{"compound": "potassium trisulfide (K2S3)", "space_group": "Cmc21, #36", "system": "(1 0 0) slab, 10.8 Å film", "method": "DFT (r2SCAN)", "conduction band minimum below the vacuum level [eV]": 3.14}
{"compound": "Li2CaI4(1 1 0) surface", "space_group": "C2/m, #12", "system": "13.0 Å film", "method": "HISS+SOC", "conduction band minimum below the vacuum level [eV]": 2.18}
{"compound": "Sb2S2Te", "space_group": "R-3m, #166", "system": "ultrathin sheet, 3 layers", "method": "rev-vdW-DF2", "conduction band minimum below the vacuum level [eV]": 5.12}
{"compound": "YAgOSe(11-20) surface", "space_group": "R-3m, #166", "system": "5.9 Å film", "method": "HISS", "remark": "doubtful: the cells may differ in a second way, such as a distortion that only some of them made, so their differences needn't come from the stated change", "conduction band minimum below the vacuum level [eV]": 2.94}
{"compound": "PtSSe", "space_group": "Cm, #8", "system": "ultrathin sheet, 1 layer", "method": "rVV10", "remark": "doubtful", "conduction band minimum below the vacuum level [eV]": 5.06}
{"compound": "Ca2ZrO4(0 1 0) surface", "space_group": "Pbam, #55", "system": "19.6 Å film", "method": "hybrid DFT (HSE06)", "conduction band minimum below the vacuum level [eV]": 1.14}
{"compound": "gadolinium scandate (GdScO3)", "space_group": "P21/m, #11", "system": "(0 1 0) slab, 7.7 Å film", "method": "DFT-PBEsol", "conduction band minimum below the vacuum level [eV]": 1.81}
{"compound": "ZrS2Br2", "system": "sheet", "method": "WC", "conduction band minimum below the vacuum level [eV]": 4.65}
{"compound": "InCrS3", "system": "Cl_S (next to 1 Cr and 2 In) in a sheet, 1 in 12", "method": "MS0", "remark": "doubtful", "conduction band minimum below the vacuum level [eV]": 4.49}
{"compound": "Hg2Zn3Se4Te", "space_group": "Imm2", "system": "(010) surface, 6.3 Å film", "method": "GAM", "conduction band minimum below the vacuum level [eV]": 4.13}
{"compound": "YTlGeBr6(11-20) surface", "space_group": "P312, #149", "system": "7.2 Å film", "method": "DFT (r2SCAN)", "conduction band minimum below the vacuum level [eV]": 3.22}
{"compound": "KLuO2(11-20) surface", "space_group": "R-3m, #166", "system": "8.4 Å film", "method": "GAM", "conduction band minimum below the vacuum level [eV]": 1.64}
{"compound": "zinc selenide (ZnSe)", "space_group": "R3m, #160", "system": "(11-20) slab, 4.0 Å film", "experimental value": "ZnSe (cubic, F-43m): electron affinity 4.09 eV", "method": "DFT (r2SCAN)", "conduction band minimum below the vacuum level [eV]": 3.06}
{"compound": "cobaltite (cobalt sulfarsenide)", "system": "(0 1 0) slab, 5.5 Å film", "method": "hybrid DFT (HSE06)", "conduction band minimum below the vacuum level [eV]": 4.36}
{"compound": "YNbIr2Sb2(1 0 0) surface", "space_group": "Pmn21, #31", "system": "8.9 Å film", "method": "TASK", "conduction band minimum below the vacuum level [eV]": 3.46}
{"compound": "AuRhO2(10-10) surface", "space_group": "P63/mmc, #194", "system": "13.3 Å film", "method": "hybrid DFT (HSE06)", "conduction band minimum below the vacuum level [eV]": 4.25}
{"compound": "Pb5SSe2Te2(0 1 0) surface", "space_group": "I4mm, #107", "system": "9.3 Å film", "method": "GAM", "conduction band minimum below the vacuum level [eV]": 3.52}
{"compound": "Rb2AgTaS4(0 1 0) surface", "space_group": "Fddd, #70", "system": "13.5 Å film", "method": "DFT-PBEsol", "conduction band minimum below the vacuum level [eV]": 2.86}
{"compound": "CsNaZnS2", "space_group": "C2/c", "system": "(100) surface, 10.0 Å film", "method": "SCAN", "conduction band minimum below the vacuum level [eV]": 2.67}
{"compound": "zinc orthostannate (Zn2SnO4)", "space_group": "Cmmm, #65", "system": "(1 1 0) slab, 14.4 Å film", "experimental value": "Zn2SnO4 (Fd-3m): electron affinity 4.33 eV", "method": "DFT (LDA)", "conduction band minimum below the vacuum level [eV]": 5.72}
{"compound": "Ge3Si(0 1 0) surface", "space_group": "Pmm2, #25", "system": "6.5 Å film, hydrogen-capped", "method": "DFT (LDA)", "conduction band minimum below the vacuum level [eV]": 3.22}
{"compound": "pyrite-type PbO2", "space_group": "Pa-3", "system": "(110) surface, 5.7 Å film", "method": "hybrid DFT (HSE06)", "conduction band minimum below the vacuum level [eV]": 6.44}
{"compound": "BaSn5Te6(0 1 0) surface", "space_group": "C2/m, #12", "system": "20.4 Å film", "method": "DFT (r2SCAN)", "conduction band minimum below the vacuum level [eV]": 4.40}
{"compound": "SrTeF6(1 0 0) surface", "space_group": "C2/m, #12", "system": "4.5 Å film", "method": "TASK", "conduction band minimum below the vacuum level [eV]": 1.45}